formula & symmetry & system & theory & remark & result \\
\hline
Ta2AlC & P63/mmc & Be migration by the interstitial mechanism & optB86b-vdW on r2SCAN geometries & not checked against measurements & activation energy for migration within the (001) plane 1.08 eV; E$_m$ (3D), upper bound 4.85 eV; transition-state solution energy of Be, highest saddle, vs. elemental bulk Be 1.91 eV \\
aqueous-phase [Ce(C$_6$H$_5$O$_7$)(OH)(H$_2$O)$_4$] & - & square antiprismatic, singlet, ligand bound by 1 alcohol O and 2 carboxyl O, protonated at carboxyl O; ligand, in any protonation state: citrate & ωB97M-V/SMD//B3LYP-D4 with no outer waters & - & WBI(Ce–O_alcohol) 0.89; lowest Ce–O(carboxyl) Wiberg bond index 0.50; largest Wiberg bond index between Ce and a carboxyl O of the ligand 0.58; Wiberg bond index (WBI) between Ce and the hydroxo ligand 1.15; Ce–O$_w$ Wiberg bond index (min) 0.29; highest WBI among the Ce–H2O bonds 0.31 \\
gaseous Fe(tmeda)(hfac)2 & - & from the crystal with space group C2/c, 2 formula units per primitive cell & rev-vdW-DF2 & - & smallest harmonic vibrational wavenumber ν̃_min 7 cm-1 \\
beta-trisilicon tetranitride & - & Tc at the Si position (TcSi), charge +1, spin 1, about Cs symmetry, nucleus: N with 2 Si at 1.73 to 1.75 Å and 1 Tc at 1.88 Å, 1.88 Å from the atom with the most spin, mean of 2 alike & hybrid DFT (HSE06) & - & site-projected net spin of p character (PAW sphere) 0.073 electrons \\
4H polytype of SiC (P6₃mc) with titanium substituted for 6.25% of its carbon atoms (3.0×10²¹ dopants per cm³) & - & neutral dopants periodically arranged on quasi-cubic sites (4 Si neighbors, C$_s$ symmetry), undoped lattice constants from r2SCAN, SOC omitted & DFT (r2SCAN) & not checked against measurements; the structure may be peculiar to so small a cell & average energy above the valence band maximum of the Ti d level in the conduction band 3.93 eV; lower edge of the Ti d level in the conduction band relative to the VBM 2.70 eV; upper edge of the Ti d level in the conduction band relative to the VBM 6.72 eV; electron occupancy of the resonant Ti d level in the CB 0.0 %; Ti-projected weight of the Ti d resonance in the conduction band 42 % \\
beta-gallia & - & Si at the Ga position paired with C at the O position (SiGa–CO), charge 0, spin 1/2, on the Ga site with 4 O at a mean 1.84 Å and the O site with 3 Ga at a mean 1.87 Å, about C1 symmetry, nucleus: Ga with 1 C at 1.94 Å and 5 O at 1.98 to 2.20 Å, 1.94 Å from the atom with the most spin & hybrid DFT (HSE06) & - & ⁶⁹Ga quadrupole coupling constant -52.2 MHz; asymmetry parameter of the electric-field-gradient (EFG) tensor 0.39; integrated spin magnetization in the atom's Voronoi volume 0.002 electrons; PAW-sphere s spin population of the atom -0.010 electrons; site-projected net spin of p character (PAW sphere) -0.004 electrons; d-orbital spin population in the atom's PAW sphere 0.008 electrons \\
the aqueous cleavage of the Si-O bond of Si(OSiH3)(OH)2-OSiH3 (a cluster model of SiO2) by acid hydrolysis with H3O⁺ & - & 1 further explicit water, etchant at 1 mol/L, associative path & PBE0-D3(BJ)/SMD//B3LYP-D4 & this method missed its lab check; in ωB97M-V/SMD it lies below a neighboring minimum, so is no barrier from that side; with so few waters the separated reactants lie too high, so the etchant seems too reactive & ΔG at 25 °C from the separated reactants to the first transition state (Si–O bond formation with hydrogen transfer) 78.5 kJ/mol \\
monoclinic ZrO2 & P21/c & C on O's site next to Hf on Zr's site, charge +1, spin 1/2, on the O site with 3 Zr at a mean 2.09 Å, about C1 symmetry & DD-PBE0 on HSE06 geometries & - & total spin-up minus spin-down population of the C atoms 0.70 electrons; total spin-up minus spin-down population of the Hf atoms 0.02 electrons; total spin-up minus spin-down population of the O atoms 0.22 electrons; total spin-up minus spin-down population of the Zr atoms 0.07 electrons \\
gaseous La(OAc)3 & - & name: tris(acetato)lanthanum & ωB97X-D3(BJ) & - & zero-point energy E$_{ZP}$ 4.170 eV \\
wurtzite AlN & P63mc & Hf on Al's site next to Hf on Al's site, charge +1, spin 1/2, about Cs symmetry, nucleus: Al with 4 N at 1.86 to 1.90 Å, 3.15 Å from the atom with the most spin, mean of 2 alike & PBEsol on HSE06 geometries & the isotropic part lacks core polarization & ²⁷Al isotropic hyperfine coupling constant 19.3 MHz; axial part b of the aluminum-27 hyperfine interaction (A∥ = A$_{iso}$ + 2b) 0.83 MHz \\
cubic gallium monoarsenide & - & As vacancy defect paired with Mg at the Ga position (VAs–MgGa), charge +1, spin 1/2, about C3v symmetry, nucleus: Ga with 3 As at 2.42 to 2.43 Å, with the most spin, mean of 3 alike & r2SCAN on HSE06 geometries & this charge is never the stable one; not fully relaxed; the isotropic part lacks core polarization; in a test radical the isotropic part was over 25% off the all-electron value & isotropic hf interaction constant a of ⁶⁹Ga 66.6 MHz; anisotropic part (A∥ − a$_{iso}$)/2 of the ⁶⁹Ga hyperfine interaction 31.5 MHz \\
MoP (molybdenum monophosphide) & No. 187 & (0001) slab, WC-type structure, 15.9 Å slab, cut between atomic planes 1.59 Å apart, with P outermost on one side and Mo on the other, reconstructed in a cell of 6.47 × 6.47 Å at 60° & DFT (r2SCAN) & - & workfunction (on the side cut with P outermost) 5.67 eV; workfunction (on the side cut with Mo outermost) 4.83 eV \\
antipolar Pbca phase of Hf$_{0.5}$Zr$_{0.5}$O$_2$ with Al and Ta substituted on 6.25% and 6.25% of the cation sites, respectively & - & epitaxial constraint: polar phase (001), biaxial strain 0%, orientation of lowest energy for this phase, 1 SQS, Hf$_{14}$Zr$_{14}$Al$_2$Ta$_2$O$_{64}$ & HSE06 on r2SCAN+rVV10 geometries & not checked against measurements & calculated bandgap (counting any defect levels) 5.27 eV \\
α-cristobalite SiO$_2$(101) with a single-silanol density of 4.9 nm⁻² & - & band of the O-H stretch of weakly hydrogen-bonded OH bonded to Si (the higher in wavenumber of 2 such; 2 modes per cell) at the reacting site before the step Ge-O-H* + HfCl4 → Ge-O-HfCl3* + HCl (earlier: GeCl4 binds at O-H and loses Cl as HCl, then H2O replaces the grafted group's Cl with OH, releasing HCl (three times)), cell area 1.6 nm² & DFT (PBEsol) & such values missed their lab check in r2SCAN+rVV10 & intensity-weighted mean harmonic frequency 3607 cm-1 \\
Pca21 HfO$_2$ with S replacing 3.12% of the anions & - & no applied stress or strain, modeled with a Hf$_{32}$O$_{62}$S$_2$ cell & DFT (PBEsol) & not checked against measurements & ε$_∞$ (mean) 5.37 \\
OH/H-terminated Si(100)-(2×1) (one of each per dimer, all OH on the same side of the dimer row) & - & F atom (in F2S, which has no bond to the surface; bonded to S; one of 2 alike) of reacted SF4 (split into F2S (with no bond to the surface) and 2 × F (on Si)), adsorbed at an areal density of 0.85/nm² & PBEsol ΔSCF on r2SCAN+rVV10 geometries & its lab check passed, but had no case like this; the surface is metastable, as it has a lower form; other products may be lower; less sure, as electrons probably drifted into a level that the hole pulls down; a charge-transfer final state, so the main line may lie higher & F 1s binding energy (referenced to the vacuum level of the adsorbate-free surface, calibrated to one measured line) 691.33 eV \\
BiSbTe$_3$ & No. 10 & Ba at the Bi position (BaBi), ordered alloy & DD-RSH-CAM + a hydrogenic model with r2SCAN's band mass & an unsure finite-size correction; spin-orbit coupling matters here, and is left out; this method missed its lab check & acceptor ionization energy (0/-) 0.00 eV; (0/-) defect level below the bottom of the conduction band 0.47 eV \\
3C-carborundum & No. 216 & Ga at the C position (GaC), charge state +2, 3 unpaired electrons & HSE06 (partly with r2SCAN force constants) + T-matrix & not checked against measurements; the defect's scattering is probably a little low; a charged defect's resonance can depend on the cell's size; leaves out scattering by the defect's spin or reorientation; from a small supercell, whose images affect the defect strongly & lowest phonon scattering resonance frequency (sharp or broad) from phase-shift analysis 4.1 THz \\
zero-bias junction of w-AlN(0001) with Ti-terminated TiN(111) on both sides & - & 8 cation planes thick, rock-salt TiN strained to fit the film, abrupt single-domain model, with 1 N added for each outermost cation at its top interface, polarized toward the top interface & PBEsol with a finer k-mesh on r2SCAN+rVV10 geometries & the same calculation in HSE06 missed its lab check & electron Schottky barrier height with polarization pointing away from the interface 1.87 eV; Schottky barrier for electrons Φ$_{Bn}$ (P toward the contact) 2.72 eV; hole Schottky barrier height with polarization pointing away from the interface 2.37 eV; Φ$_p$ (P pointing toward the interface) 1.53 eV \\
gaseous GeF2(OH)2 & - & name: difluorodihydroxygermane & binary-encounter-Bethe (BEB) theory on G0W0 levels//ωB97X-D3(BJ) & not checked against measurements & electron-impact TICS at 200 eV 7.63 Å²; electron-impact TICS at 500 eV 4.89 Å²; electron-impact TICS at 1000 eV 3.08 Å² \\
WC (tungsten monocarbide) & No. 187 & free-standing 0.71 nm thick (0001) film, thickness 5 atomic layers, two W-terminated surfaces, plus an ordered top-side N adlayer, areal density 6.8 at./nm², T = 300 K, I ∥ [1$\bar{1}$00] & PBEsol on rescaled r2SCAN geometries & not checked against measurements & width-normalised ballistic conductance for a chemical potential shift of -0.2 eV 7.00 G₀/nm; width-normalised ballistic conductance for a chemical potential shift of -0.1 eV 6.91 G₀/nm; width-normalised ballistic conductance for a chemical potential shift of +0.1 eV 5.29 G₀/nm; width-normalised ballistic conductance for a chemical potential shift of +0.2 eV 4.04 G₀/nm \\
Si–Si bond-breaking reaction in H2O solution between the NH$_2$O⁻ anion and a corner Si(OH)-Si unit of the H-saturated Si10 cage representing a silicon (111) facet & - & microsolvated by 3 extra waters, 1 mol/L etchant, associative route & r2SCAN-D4/SMD//B3LYP-D4 & this method missed its lab check & Gibbs free energy barrier at 25 °C (largest rise from the reactants or any preceding minimum) 48.8 kJ/mol; common logarithm of the transition-state theory (TST) rate per bond per second in 1 molar etchant at 25 °C 4.2 \\
cubic Y2O3 & Ia-3 & Ge on Y's site next to Si on Y's site, in its lowest form at each charge & hybrid DFT (HSE06) & not checked against measurements & ΔE^f (q = 0, hydrostatic, ΔV/V$_0$ = -1.5%) -126 meV; ΔE^f (q = 0, hydrostatic, ΔV/V$_0$ = +1.5%) 98 meV; strain-induced change in formation energy of the defect in charge state 0, most favourable orientation, (001) biaxial strain of -2% -294 meV; strain-induced change in formation energy of the defect in charge state 0, most favourable orientation, (001) biaxial strain of +2% 9 meV; change in defect formation energy at -1% strain under uniaxial stress along [110] for charge state 0, most favorable orientation -75 meV; change in defect formation energy at +1% strain under uniaxial stress along [110] for charge state 0, most favorable orientation -2 meV \\
bare ($\bar{1}$11) surface of monoclinic HfO$_2$ & - & surface O atom (bonded to 2 Hf, and to Zr of the adsorbate; 0.1 Å above the adsorbate-free surface's top heavy atom) beside the adsorbed product of the step ZrCp(NMe2)3 → Zr(C5H5)(NMe2)2* + NMe2*, adsorbed at an areal density of 0.76/nm² & PBEsol ΔSCF on r2SCAN+rVV10 geometries & its lab check passed, but had no case like this; the product may have lower forms & O 1s binding energy (referenced to the vacuum level of the adsorbate-free surface, calibrated to one measured line) 535.50 eV; binding energy offset of the oxygen 1s photoemission peak from the substrate's own peak -0.15 eV \\
Hf-O bond breaking by aqueous H$_2$O$_2$ in the Hf(OSiH$_3$)$_2$(OH)-OSiH$_3$ cluster model of Hf silicate without splitting the etchant's O-O bond & - & pathway with the entering group first bound to the metal, at 1 M etchant with 3 more explicit waters & ωB97M-V/SMD//B3LYP-D4 & this method missed its lab check; includes the metal's uptake of water; the metal may hold too few waters; forms with a further bridge, which can be much lower, were left out & free energy of the product complex with respect to the isolated reactants at 25 °C -24.4 kJ/mol \\
wurtzite gallium mononitride & - & Cd at the Ga position paired with Al at the Ga position (CdGa–AlGa), charge 0, spin 1/2, about Cs symmetry, nucleus: Al with 4 N at 1.85 to 1.91 Å, part of the defect, 3.38 Å from the atom with the most spin & DD-PBE0 on HSE06 geometries & - & e²qQ/h of ²⁷Al -2.93 MHz; integrated spin magnetization in the atom's Voronoi volume -0.001 electrons \\
amorphous phase of In-Ga-Zn-O with 1:4:1 cation stoichiometry & - & Ga atom (bonded to 5 O; 2.72 Å from the defect) at interstitial H (charge -1; as a hydroxyl; nearest metals Ga at 2.5 Å, Ga at 2.5 Å, Ga at 2.7 Å, Ga at 2.9 Å and Zn at 2.9 Å) & HSE06 on r2SCAN geometries & such values missed their lab check; a learned potential made the glass; metals trap two of the electrons, and in HSE06 such forms are almost never as stable as charge +1; includes a lasting rearrangement of the glass & C_Q(⁷¹Ga) -14.2 MHz \\
an extra In atom in amorphous Zr2Al2O7 & - & charge +2, Fermi level at mid-gap, mean over cells' lowest sites & PBEsol on r2SCAN geometries & not checked against measurements; a learned potential made the glass & solution energy referenced to bulk In 1.28 eV; dissolution energy with respect to a free In atom -1.44 eV \\
interstitial H in amorphous In-Si oxide (In:Si = 5:1) & - & 18 sampled sites that can trap electrons, Fermi level at the conduction band minimum & HISS & a learned potential made the glass; not checked against measurements & percentage of sites favoring the +1 charge state energetically 100 % \\
gaseous P(SiH3)2 & - & name: bis(silyl)phosphorus & binary-encounter-Bethe (BEB) theory on G0W0 levels//ωB97X-D3(BJ) & not checked against measurements & electron-impact TICS at 70 eV 13.3 Å²; electron-impact TICS at 100 eV 12.1 Å²; electron-impact TICS at 200 eV 8.82 Å²; electron-impact TICS at 500 eV 4.82 Å²; electron-impact TICS at 1000 eV 2.84 Å² \\
elementary step H$_2$* → 2 H* on the Si-terminated (111) surface of NiSi$_2$ bearing 13.0 preadsorbed Si per nm² & - & surface cell area 1.15 nm² & optB88-vdW//rev-vdW-DF2 & the same calculation in rev-vdW-DF2 missed its lab check on clean surfaces' barriers; the surface itself rearranges & E$_a$ from the adsorbed reactant 0.56 eV; transition-state energy relative to the separately adsorbed products 1.17 eV; apparent activation energy relative to the gas-phase reactant 0.47 eV \\
clean TiN(100) surface & - & Cl atom (bonded to Mo) of intact adsorbed MoOCl4, adsorbed at an areal density of 0.86/nm² & PBEsol ΔSCF on r2SCAN+rVV10 geometries & its lab check passed, but had no case like this; partly dissociated, with a bond stretched by over 18%; may be in another magnetic state; a charge-transfer final state, so the main line may lie higher & Cl 2p3/2 core-level binding energy relative to E$_F$ (calibrated against one experimental peak) 197.37 eV \\